According to PBE, the +0.5%-strained AlN/GaN heterojunction with a 14 ML barrier and a top contact of TiC (remark: planes in order from the GaN) has a sheet carrier concentration of 17.6 10¹²/cm², a barrier height (mean) of 2.00 eV, a buckling of the flattest nitride plane of 0.57 Å, a 2DEG depth of 12.4 Å and a subband splitting energy of 0.330 eV.

According to GGA-PBEsol, TiN on nitride planes Al·Al·Al·Al·Al·Al·Al·Ga·Ga on GaN at −1% strain, In in channel plane 3 (remark: planes in order from the GaN) has a sheet carrier concentration of 14.6 10¹²/cm², a barrier height (mean) of 1.81 eV, a buckling of the flattest nitride plane of 0.58 Å, a 2DEG depth of 5.71 Å and a subband splitting energy of 1.04 eV.